Simulation summary

CsCo2P2 (I4/mmm), (100) surface, 7.3 Å film by DFT (PBEsol) -> work function 3.82 eV
(100)-oriented BaMg2Si2 surface (#139), 13.8 Å thick layer by vdW-DF-cx -> work function 2.59 eV
CaIn2Ir4Ge4, (001) film, about 13 Å thick (on the ordered crystal's own axes), with Si for the outermost Ge by DFT (PBEsol) -> work function 4.92 eV
CrRu3 (Pmmn), (100) surface, 8.4 Å film by hybrid DFT (HSE06) -> work function 4.62 eV
(110)-oriented MnPtCuAl surface (#216), 8.5 Å thick layer by vdW-DF-cx -> work function 4.51 eV
(001)-oriented ScZnIn2 surface (#63), 9.9 Å thick layer by mBEEF -> work function 4.07 eV
(010)-oriented Pd2In surface (#62), 4.2 Å thick layer by DFT (PBEsol) (remark: doubtful: the cells may differ in a second way, such as a distortion that only some of them made, so their differences needn't come from the stated change) -> work function 4.55 eV
(110)-oriented La2RuPd surface (#225), 5.0 Å thick layer by DFT (PBEsol) -> work function 2.79 eV
(110)-oriented NbPdSi surface (#62), 8.1 Å thick layer by hybrid DFT (HSE06) -> work function 4.07 eV
(100)-oriented Sn4PSe3 surface (#139), 5.8 Å thick layer by HISS -> work function 4.73 eV
(10-10)-oriented Ta5Mo surface (#164), 8.0 Å thick layer by DFT (PBEsol) -> work function 3.94 eV
(001)-oriented ZrIr surface (#63), 8.6 Å thick layer by DFT (LDA) -> work function 4.42 eV
(010)-oriented CaY2Te3 surface (#71), 12.2 Å thick layer by DFT (PBEsol) -> work function 3.05 eV
(110)-oriented Y2ZnIn surface (#123), 12.7 Å thick layer by DFT (LDA) -> work function 3.89 eV
(110)-oriented Sc4Zr surface (#87), 10.1 Å thick layer by hybrid DFT (HSE06) -> work function 2.95 eV
(110)-oriented Ti2Rh surface (#139), 10.7 Å thick layer by HISS -> work function 4.32 eV